Computed values

When the reaction O-H* + WF6 → O-WF5* + HF (first ligand exchange) on hydroxylated hexagonal La2O3(0001), with 10.0 OH per nm² (1.20 nm² cell) is calculated with r2SCAN+rVV10 (remark: other bonds change too), the bond distance of the new W-O bond in the product state is 1.80 Å.